Simulation summary

formula, case, functional, remark, result
yttrium aluminum garnet (Y3Al5O12), "Re_Al, on the 16a site with 6 O neighbours at a mean 1.92 Å, with the pure elements as reservoirs", HSE06 hybrid DFT, a hybrid suits this metal reservoir poorly; not checked against measurements, E_form (E_F at midgap) 5.09 eV; most stable charge state with the Fermi level at midgap 1 e; E_form at the VBM (q = +4) -2.00 eV; E_form at the VBM (q = +3) -1.58 eV; E_form at the VBM (q = +2) -0.20 eV; E_form at the VBM (q = +1) 1.94 eV
reaction SiH2Cl2* → SiHCl2* + H* on Si-terminated MnP-type RhSi(011) (axes b < a < c) precovered with 4.4 PF3 per nm², 1.58 nm² cell, r2SCAN+rVV10//rev-vdW-DF2, the same calculation in rev-vdW-DF2 missed its lab check on clean surfaces' barriers; it binds differently on the clean surface, "coverage-induced shift of the transition-state energy from its clean-surface value, both relative to the gas phase 0.39 eV"
the reaction Cu(P(CH3)3)(acac)* → Cu(acac)* + P(CH3)3* on Al/Cu-terminated θ-CuAl2(101), acac: acetylacetonate, r2SCAN+rVV10//rev-vdW-DF2, this method puts whole depositions too far uphill, energy of reaction with all species adsorbed separately -0.76 eV
pristine Cu(110), "ordered monolayer of the carboxylic acid C7H6O2 (R-COOH → RCOO* + ½ H2, R = phenyl)", rev-vdW-DF2, "not checked against measurements; a thicker slab binds a little more weakly; a small difference, which magnifies errors", ΔE_rxn per additional molecule for a coverage change from 3.19 to 3.72 nm⁻² (exothermic if negative) -1.8 eV; ΔE_rxn per additional molecule for a coverage change from 3.72 to 4.46 nm⁻² (exothermic if negative) -1.8 eV